DFT results

With HSE06, we obtain for Ni on Y's site in cubic Y2O3 (space group Ia-3) (charge -2, spin 1/2, on the Y site with 6 O at a mean 2.28 Å, about C1 symmetry, nucleus: O with 3 Y at 2.16 to 2.22 Å, 2.95 Å from the atom with the most spin) an a_iso(¹⁷O) of -4.62 MHz, an electron–nuclear dipolar coupling constant T for ¹⁷O (A∥ = A_iso + 2T) of -1.99 MHz, a ¹⁷O quadrupole coupling constant of -0.88 MHz, a η of 0.38, a spin-up minus spin-down electron count in the atom's Voronoi cell of 0.010 electrons and a net s-electron spin within the atom's projector augmented-wave sphere of 0.001 electrons.
With r²SCAN on HSE06 geometries, we obtain for a native oxygen interstitial complexed with a germanium substitutional on zirconium in monoclinic zirconium(IV) oxide (charge +1, spin 1/2, about C1 symmetry, nucleus: O with 4 Zr at 2.14 to 2.28 Å, 2.79 Å from the atom with the most spin) (remark: in a test radical the isotropic part was over 25% off the all-electron value) an a_iso(¹⁷O) of -5.70 MHz and an electron–nuclear dipolar coupling constant T for ¹⁷O (A∥ = A_iso + 2T) of -3.62 MHz.
Calculations on Lu on Hf's site next to Y on Hf's site in monoclinic HfO2 (space group P21/c) (charge -1, spin 1/2, about C1 symmetry, nucleus: O with 2 Hf at 1.99 to 2.11 Å and 1 Y at 2.17 Å, 2.92 Å from the atom with the most spin) with DD-PBE0 on HSE06 geometries (remark: this charge is never the stable one) yield an a_iso(¹⁷O) of -5.36 MHz, an electron–nuclear dipolar coupling constant T for ¹⁷O (A∥ = A_iso + 2T) of -4.83 MHz, a ¹⁷O quadrupole coupling constant of -1.11 MHz and a spin-up minus spin-down electron count in the atom's Voronoi cell of 0.026 electrons.
With PBEsol on HSE06 geometries, we obtain for a titanium substitutional on hafnium complexed with an aluminum substitutional on hafnium in hafnium zirconate (HfZrO₄) (space group Pc, #7) (polar orthorhombic phase, Hf and Zr in alternate (001) planes, charge -2, spin 1/2, about C1 symmetry, nucleus: O with 1 Ti at 1.98 Å and 2 Zr at 2.04 to 2.16 Å, 1.98 Å from the atom with the most spin) an a_iso(¹⁷O) of 3.55 MHz, an electron–nuclear dipolar coupling constant T for ¹⁷O (A∥ = A_iso + 2T) of -0.59 MHz, a ¹⁷O quadrupole coupling constant of 1.29 MHz and a spin-up minus spin-down electron count in the atom's Voronoi cell of 0.000 electrons.
Calculations on Mg on Al's site next to a vacancy of Al in θ-Al2O3 (space group C2/m) (charge -1, spin 3/2, on the Al site with 4 O at a mean 1.77 Å and the Al site with 6 O at a mean 1.93 Å, about Cs symmetry, nucleus: O with 3 Al at 1.93 to 1.97 Å, 8.94 Å from the atom with the most spin) with HSE06 (remark: the ground state is unsure) yield an a_iso(¹⁷O) of -19.4 MHz, an electron–nuclear dipolar coupling constant T for ¹⁷O (A∥ = A_iso + 2T) of -42.1 MHz, a ¹⁷O quadrupole coupling constant of -14.3 MHz, a η of 0.00, a spin-up minus spin-down electron count in the atom's Voronoi cell of 0.826 electrons and a net s-electron spin within the atom's projector augmented-wave sphere of 0.013 electrons.